Computed values

- Pr3Si2 (P4/mbm), (001) surface: r2SCAN surface energy σ 1.11 J/m2
- Mn₄Co₃ (R3̄, rhombohedral), (145̄0) surface: r2SCAN surface energy σ 2.35 J/m2
- CaIn₂P₂ (P6₃/mmc, hexagonal), (213̄0) surface: r²SCAN+rVV10 surface energy σ 0.99 J/m2
- ZrCoGe (Pnma, orthorhombic), (210) surface: r2SCAN surface energy σ 1.88 J/m2
- VNi4Ge (C2/m), (100) surface: r2SCAN surface energy σ 1.90 J/m2
- P₄Se₄ (P2₁/c, monoclinic), (121̄) surface: r²SCAN+rVV10 surface energy σ 0.19 J/m2
- ZrRh₃Ge₂ (P6₃/mmc, hexagonal), (0001) surface: r2SCAN surface energy σ 1.69 J/m2
- Zr₃Ru₄In (R3̄m, rhombohedral), (011̄8) surface: r2SCAN surface energy σ 2.23 J/m2